{"formula": "BN on BiOI", "xc": "r2SCAN+rVV10 with HSE06 band edges", "electron barrier from the lower sheet into the upper [eV]": 3.72}
{"formula": "rhombohedral Ga₂O₃ (011̄2) on monoclinic ScNbO₄ (010)", "xc": "r2SCAN+rVV10 with HSE06 band edges", "valence offset (film less substrate) [eV]": 0.670, "conduction offset (film less substrate) [eV]": 0.168}
{"formula": "FeNi₃Se₄", "sg": "P4̄3m", "xc": "r2SCAN meta-GGA", "strain at the best match to Ge(001) that keeps its symmetry [%]": 5.5, "smallest cell that fits Ge(001) within 2% [Å²]": 145, "strain at the best simple match to Ge(001) that keeps its symmetry [%]": 5.5, "strain at the best simple match to Ge(001) [%]": 5.5}
{"formula": "cubic BaZrO₃ (100) on tetragonal Sr₂TiO₄ (001)", "xc": "r2SCAN+rVV10 with HSE06 band edges", "valence offset (film less substrate) [eV]": 0.109, "conduction offset (film less substrate) [eV]": 1.25}
{"formula": "Er5Si3 on Si(111)", "xc": "r2SCAN with HSE06 band edges", "remark": "4f levels left out", "electron barrier [eV]": 0.303, "hole barrier [eV]": 0.816}
{"formula": "fcc Al (111)/orthorhombic AgCu₂PS₄ (010)", "xc": "r2SCAN+rVV10", "shortest distance across [Å]": 2.30, "interface dipole [eV]": -0.550}
{"formula": "fcc Pt (100)/tetragonal Nb₄N₅ (001)", "xc": "r2SCAN+rVV10", "work of separation [J/m²]": 2.88, "shortest distance across [Å]": 2.05, "contact potential [eV]": 2.75}
{"formula": "MnCo", "sg": "Pm-3m", "xc": "r2SCAN meta-GGA", "largest atomic moment [μB]": 3.02, "magnetisation [T]": 2.05, "size of the spin polarisation at Fermi level [%]": 85, "lead of parallel spins over the best other order [meV per magnetic atom]": 48}
{"formula": "tetragonal BaTe₂ (112) on rhombohedral BaTiO₃ (112̄0)", "xc": "r2SCAN+rVV10 with HSE06 band edges", "valence offset (film less substrate) [eV]": 3.03, "conduction offset (film less substrate) [eV]": 0.441}
{"formula": "I4/mmm ZrAl3(001) on Im-3m W(110), fit 2", "xc": "r2SCAN+rVV10", "work of separation [J/m²]": 4.32, "shortest distance across [Å]": 2.56, "contact potential [eV]": -0.746}
{"formula": "vertical PdSe₂/PtSSe heterostructure of monolayers", "xc": "HSE06 with r2SCAN's spin-orbit shift", "theoretical lower sheet's gap [eV]": 2.11, "theoretical upper sheet's gap [eV]": 2.25}
{"formula": "1T-PtTe₂ (0001)/orthorhombic AlGaN₂ (010) [wurtzite (10-10)] interface", "xc": "r2SCAN+rVV10 with HSE06 band edges", "remark": "this method failed a lab check: a barrier's change between two metals on one substrate", "electron barrier [eV]": 2.44, "hole barrier [eV]": 1.95}
{"formula": "TiSi₂ (010) [Cmcm]/tetragonal InGaAs₂ (100) [zincblende (110)] interface", "xc": "r2SCAN+rVV10 with HSE06 band edges", "remark": "this method failed a lab check: a barrier's change between two metals on one substrate", "electron barrier [eV]": 0.0524, "hole barrier [eV]": 0.507}
{"formula": "P-31m BaSb2O6(11-20) on Pnma LaGaO3(110)", "xc": "r2SCAN+rVV10", "work of separation [J/m²]": 1.93, "shortest distance across [Å]": 1.87, "interface dipole [eV]": 0.713}
{"formula": "Ti3SnO8", "sg": "Cmmm", "xc": "r2SCAN meta-GGA", "formation energy [eV per atom]": -2.93}
{"formula": "InAs/Zn₀.₅Cd₀.₅S₀.₁₈₇₅Se₀.₃₇₅Te₀.₄₃₇₅ heterojunction on a (110) InAs substrate", "xc": "HSE06 with spin–orbit coupling", "hole barrier from the first layer into the second [eV]": 0.399, "theoretical first layer's gap [eV]": 0.300, "theoretical second layer's gap [eV]": 1.28}
{"formula": "Im-3m K(100) on P2/c GdTaO4(001)", "xc": "r2SCAN+rVV10", "remark": "this method failed a lab check: work of separation", "work of separation [J/m²]": 0.417}
{"formula": "I4/mmm MoSi2(001) on P63/mmc MoTe2(0001)", "xc": "r2SCAN+rVV10", "remark": "this method failed a lab check: work of separation", "work of separation [J/m²]": 0.811}
{"formula": "orthorhombic AlGaN₂ (100) [wurtzite (11-20)]/hexagonal GaN (112̄0), coincidence cell 2", "xc": "r2SCAN+rVV10", "work of separation [J/m²]": 4.71, "shortest distance across [Å]": 1.89, "interface dipole [eV]": -0.332}
{"formula": "monolayer BiOI on Bi(0001)", "xc": "r2SCAN+rVV10", "unrelaxed work of separation [J/m²]": 0.272, "spacing [Å]": 3.23, "work function of the contact [eV]": 4.22, "change of vacuum level on adding the sheet [eV]": 0.210}
{"formula": "body-centered tetragonal In (101)/cubic ScAs (100)", "xc": "r2SCAN+rVV10", "work of separation [J/m²]": 0.821, "shortest distance across [Å]": 2.81, "contact potential [eV]": -0.339}
{"formula": "cubic Nb₃Al₂C (100)/HfO₂ (010) [Pbca] interface", "xc": "r2SCAN+rVV10 with HSE06 band edges", "remark": "this method failed a lab check: a barrier's change between two metals on one substrate", "electron barrier [eV]": 1.44, "hole barrier [eV]": 4.57}
{"formula": "double-layer LiAlP₂S₆", "xc": "r2SCAN+rVV10", "normal stiffness [GPa/nm]": 44.8, "shear stiffness [GPa/nm]": 13.9, "gap between the layers' outermost nuclei [Å]": 2.93}
{"formula": "Fe (110) on ZrO₂ (1̄11) (baddeleyite structure)", "xc": "r2SCAN+rVV10", "spacing [Å]": 1.43}